When the gallium-vacancy pair (Ga_Al–V_N) in AlN (charge 0, spin 1/2, about C1 symmetry, nucleus: N with 4 Al at 1.87 to 1.89 Å, 4.44 Å from the atom with the most spin) is calculated with hybrid DFT (HSE06), the ¹⁴N isotropic hyperfine coupling constant is 17.5 MHz, the nitrogen-14 anisotropic hyperfine parameter (A∥ − a)/2 is 1.83 MHz, the ¹⁴N quadrupole coupling constant e²qQ/h is 0.15 MHz, the EFG asymmetry (V_xx − V_yy)/V_zz is 0.22, the local spin population from Voronoi analysis is 0.041 electrons and the N_s↑ − N_s↓ in the atom's PAW sphere is 0.006 electrons. We ran r2SCAN on HSE06 geometries on the lithium-silicon pair (Li_Ga–Si_Ga) in GaN (charge +1, spin 1, about C1 symmetry, nucleus: N with 3 Ga at 1.90 to 1.92 Å and 1 Li at 1.93 Å, 3.37 Å from the atom with the most spin) (remark: in a test radical the isotropic part was over 25% off the all-electron value) and found that its ¹⁴N isotropic hyperfine coupling constant is 5.32 MHz and its nitrogen-14 anisotropic hyperfine parameter (A∥ − a)/2 is 2.69 MHz.